Computed values

According to DFT-r2SCAN, Ge on Ga's site in zinc-blende GaP (space group F-43m) (charge +1) has a d(Ge–P) for the 4 closest P atoms of 2.35 Å and a Ge–P stretching force constant for the 4 nearest P neighbors of 7.0 eV/Å².